Simulation summary

| Compound | Space group | Theory | net magnetic moment μ [μB per atom] |
|---|---|---|---|
| orthorhombic CoIrAg14 | Cmmm | DFT-r2SCAN | 0.13 |